| Formula | Symmetry | System | Functional | Electron affinity [eV] |
|---|---|---|---|---|
| K4OBr2 | I4/mmm | (100) surface, 7.7 Å film | DFT (r2SCAN) | 1.35 |
| CaMg2PBi(11-20) | P3m1 | 6.7 Å thick layer | AM05 | 3.32 |
| ScTaCo2Bi2(100) | Pmn2_1 | 8.6 Å thick layer | DFT-LDA | 4.23 |
| MgCdZn3Te5(010) | Imm2 | 8.8 Å thick layer | DFT (PBEsol) | 3.53 |
| KRhF6(11-20) | R-3 | 11.2 Å thick layer | HSE12s | 8.25 |
| ScCuSe2(100) | C2/m | 12.5 Å thick layer | HSE12s | 3.73 |
| Ga4AlN2P3(11-20) | R3m | 7.2 Å thick layer | optB88-vdW | 4.54 |
| GeSi5 | R32 | (0001) surface, 12.7 Å film, hydrogen-capped | TASK | 3.37 |